Formula & Space group & Theory & Density [g/cm³] & Energy above competing phases [meV/atom] & Cohesive energy [eV/atom] & States at Fermi level [per eV per atom] \\
\hline
Ag6 As4 F1 O13 & Cm, No. 8 & r2SCAN meta-GGA & 5.14 & 44 & 3.68 & 0.15 \\
As3 Pt2 & R$\bar{3}$c, No. 167 & r2SCAN meta-GGA & 10.70 & 220 & 4.31 & 0.32 \\